Calculated properties

monoclinic Cr2K4O7 in C2, no. 5 by r2SCAN+U shifted to the HSE06 gap -> theoretical absorption edge offset above E_g 0.00 eV, absorption threshold for vertical transitions at α = 10 μm⁻¹ 2.44 eV, α_direct at λ = 589 nm 0.00 per μm, ideal PCE at 0.5 μm absorber thickness (direct transitions only) 10.8 %
Ir6CuGa5 in Cmmm by r²SCAN -> absorptive part of the interband relative permittivity at 3 eV 14, absorptive part of the interband relative permittivity at 5 eV 7.4
orthorhombic Cs2H5MgRb in Immm, no. 71 by r2SCAN shifted to the HSE06 gap -> index of refraction along a at a wavelength of 589 nm 1.86, index of refraction for b-polarized light (589 nm) 1.80, refractive index along the c axis at 589 nm 1.84
trigonal Br9Cs2RbSb2 in P-3m1, no. 164 by r2SCAN+rVV10 -> linear pressure coefficient of E_g -134 meV/GPa, theoretical band-gap deformation potential dE_g/d ln V 2.11 eV, theoretical direct-gap volume deformation potential a_V 1.88 eV, K 15.8 GPa